Calculated properties

| Crystal | System | Theory | Result |
|---|---|---|---|
| gaseous YCl2(OtBu) | name: (tert-butoxo)dichloroyttrium | ωB97X-D3(BJ) | Hirshfeld charge of the yttrium atom 0.89 e; Hirshfeld partial charge on each chlorine atom -0.33 e; sum of Hirshfeld atomic charges over the tert-butoxido ligand -0.23 e |
| gaseous Y(NMe2)2(OH)⁻ | doublet, anion of: bis(dimethylamido)(hydroxo)yttrium | ωB97X-D3(BJ) | Hirshfeld charge of the yttrium atom 0.20 e; net charge on each dimethylamido ligand from Hirshfeld population analysis -0.42 e; net Hirshfeld charge of the hydroxide ligand -0.37 e; Hirshfeld spin on Y 0.88; Hirshfeld spin population on each NMe2 ligand 0.05; Hirshfeld ρ$_{s}$(OH ligand) 0.01 |